wurtzite BeO, B_Be-F_O, in its lowest form at each charge by DFT-HSE06 (remark: not checked against measurements) -> shift of the defect formation energy on -1.5% hydrostatic volume change, q = +1, Fermi level pinned at the valence band maximum 63 meV, shift of the defect formation energy on +1.5% hydrostatic volume change, q = +1, Fermi level pinned at the valence band maximum -64 meV, change in defect formation energy at -2% biaxial strain in the (001) plane for charge state +1, with the Fermi level at the VBM 208 meV, change in defect formation energy at +2% biaxial strain in the (001) plane for charge state +1, with the Fermi level at the VBM -130 meV, change in defect formation energy at -1% strain under uniaxial stress along [100] for charge state +1, most favorable orientation, Fermi level at the VBM -30 meV, change in defect formation energy at +1% strain under uniaxial stress along [100] for charge state +1, most favorable orientation, Fermi level at the VBM -56 meV
rhombohedral YOF, point defect Ag_Y by G0W0@r2SCAN + r2SCAN relaxation energies (remark: less sure for a partly filled d or f shell; the host's gap may be too narrow; not converged with the cell's size; not checked against measurements) -> transition level ε(0/-1) measured from the VBM 1.85 eV, transition level ε(-1/-2) measured from the VBM 2.93 eV
β-Si3N4, Ti_Si-v_N, on the N site with 3 Si neighbours at a mean 1.73 Å, net spin 0 μB at charge +3 and 1 μB at charge +2, in a metastable form at charge +2 by DD-r2SCAN (remark: it has rearranged away from the named sites; one charge is never the lowest (negative U); such values missed their lab check) -> vertical optical emission energy, conduction band to defect, charge +3 before capture 4.57 eV, vertical excitation energy from the defect level to the CBM, initial charge state +2 6.03 eV, vertical photoluminescence energy for hole capture at charge +2 0.92 eV, vertical hole photoionization energy of the defect in charge state +3 2.38 eV
SiH2Cl2 on AlN(10-10) with every top Al capped by one NH2 and every top N capped by one H, coverage 1.08 per nm², intact by r2SCAN+rVV10 (remark: partly dissociated, with a bond stretched by over 18%) -> substrate deformation energy E_def,sub 2.08 eV, deformation energy of the adsorbate 3.32 eV, adsorbate-surface interaction energy relative to the deformed fragments -6.43 eV, ΔEc,nl on adsorption (nonlocal dispersion term) -0.40 eV, zero-point energy change upon adsorption (ΔZPE) 0.08 eV, largest harmonic wavenumber of the adsorbed species 2304 1/cm
In on Si's site near the interface of amorphous SiO2 on amorphous InGaZnO4, 0.2 Å into the amorphous SiO2 from interface 1, at a site bonded to 4 O, Fermi level at the VBM of amorphous InGaZnO4, against tetragonal In and Si by HISS (remark: one site in one model; a hybrid's energy for a metal is a doubtful reference; not checked against measurements) -> formation energy for a defect charge of 0 6.71 eV, formation energy for a defect charge of -1 8.23 eV
gallium vacancy near the interface of SiO2 with the two polar faces of Al0.25Ga0.75N, 3.9 Å into the Al0.25Ga0.75N from interface 2, the N face, (000-1), of Al0.25Ga0.75N against SiO2, at a site bonded to 4 N by DFT-HSE06 (remark: one site in one model; the defect moves or rebonds away from this site; this method missed its lab check) -> isotropic hyperfine coupling constant A_iso of the 14N nucleus with the most spin density, charge state +4 28.0 MHz
Tl-doped 3C-SiC (F-43m) with 3.12% of the C sites substituted (1.5×10²¹ cm⁻³), periodic array of neutral dopants, at the undoped r2SCAN lattice, no spin-orbit coupling by TASK on r2SCAN geometries (remark: not checked against measurements) -> calculated mean energy of the second-lowest majority-spin in-gap impurity band relative to the VBM 1.81 eV, calculated bottom of the second majority-spin impurity band from the bottom of the gap, above the valence-band edge 1.67 eV, calculated maximum energy of the second-lowest majority-spin in-gap impurity band above the VBM 2.06 eV, filling fraction of the second-lowest in-gap impurity band in the majority-spin channel 100 %, share on Tl of the second-lowest majority-spin impurity band in the gap 31 %, weight of the second-lowest majority-spin in-gap impurity band on the atoms neighboring Tl 23 %
amorphous In-Ga-Zn-O (In:Ga:Zn = 1:2:1), O atom (of a hydroxyl; neighbours Ga at 1.99 Å (which has 5 O), Zn at 2.25 Å (4 O), In at 2.28 Å (6 O); H at 1.003 Å; 1.0 Å from the defect) at interstitial H (charge +1; as a hydroxyl; nearest metals Zn at 2.3 Å, In at 2.4 Å, Ga at 2.6 Å, In at 2.6 Å and Ga at 2.8 Å) by DFT-r2SCAN (remark: such values missed their lab check; a learned potential made the glass) -> C_Q (e²qQ/h) of ¹⁷O -4.49 MHz, quadrupolar asymmetry parameter ηQ 0.68
hydroxylated h-La2O3(0001) with 10.0 OH nm⁻², surface O atom (bonded to O and 3 La; 2.7 Å below the adsorbate-free surface's top heavy atom) beside reacted ClF3 (split into ClF2 (on La) and F (on La)), coverage 0.83 per nm² by HSE06 ΔSCF on r2SCAN+rVV10 geometries (remark: its lab check passed, but had no case like this; one of several forms of this termination; the surface is metastable, as it has a lower form; the substrate's O line converged slowly; other products may be lower; a little less sure, as it converged slowly) -> O 1s core-level shift with respect to the substrate line 3.05 eV
gas-phase H/Cl exchange between molybdenocene dihydride and TiCl4, forming Cp2MoHCl and TiHCl3 by ωB97M-V//ωB97X-D3(BJ) (remark: not checked against measurements) -> molar reaction enthalpy ΔrH at T = 298 K 99.7 kJ mol⁻¹, reaction Gibbs energy ΔrG at 100 °C and 1 bar 92.9 kJ mol⁻¹, reaction Gibbs energy ΔrG at 200 °C and 1 bar 91.2 kJ mol⁻¹, reaction Gibbs energy ΔrG at 300 °C and 1 bar 89.5 kJ mol⁻¹, reaction Gibbs energy ΔrG at 400 °C and 1 bar 87.8 kJ mol⁻¹
SiMe3Cl adsorbed on bare α-Al2O3(1-102), coverage 0.82 per nm², intact by r2SCAN+rVV10 (remark: at best metastable, as a reacted form is lower in r2SCAN+rVV10) -> shortest bond length between an Cl atom of the adsorbate and an Al atom of the surface 2.49 angstrom, maximum change in Si–Cl bond length upon adsorption 0.060 angstrom
a-In-Zn-O (cation ratio In:Zn = 1:2), Zn atom (bonded to 4 O at 1.95 to 2.02 Å) (the lower in coupling of 2 such), defect-free, quenched sample 7 by HSE06 on r2SCAN geometries (remark: such values missed their lab check; a learned potential made the glass) -> ⁶⁷Zn NMR quadrupolar coupling parameter C_Q -12.3 MHz
orthorhombic RhSi in Pnma, No. 62, point defect Ir_Si, rich limits set by the pure elements or spontaneous vacancies, ignoring other compounds by RPBE on r2SCAN geometries (remark: not checked against measurements; may not be converged with the cell's size) -> Ir impurity formation energy in the Rh-rich limit, referenced to bulk Ir 1.89 eV, Ir impurity formation energy in the Si-rich limit, referenced to bulk Ir 3.47 eV
gaseous SiCl2(C2H4), name: dichloro(ethylene)silicon by binary-encounter-Bethe (BEB) theory on Hartree-Fock orbitals with an ωB97M-V threshold (remark: this method missed its lab check) -> peak electron-impact total ionization cross section (TICS) 13.9 Å²
Ti solute at the Ir(111)∥BLG coincidence-lattice interface, most stable site, one solute atom per 0.83 nm², matched at 13:16 surface cells, rotated by 13.9°, graphene strained by -0.5% and -0.5% by r2SCAN+rVV10 (remark: an idealized interface, with no sites tried inside the graphene) -> distance between the titanium solute and its closest iridium neighbor 2.61 angstrom, net Bader charge of the Ti solute 1.63 e, μ_Hirshfeld(Ti solute) 0.00 μ_B, Voronoi polyhedral volume of the Ti solute atom 13.7 Å³
gaseous Ta(NH2)4, name: tetraamidotantalum by binary-encounter-Bethe (BEB) theory on G0W0 levels//ωB97X-D3(BJ) (remark: not checked against measurements) -> peak electron-impact total ionization cross section (TICS) 18.5 Å², electron energy at the peak of the ionisation cross section 70 eV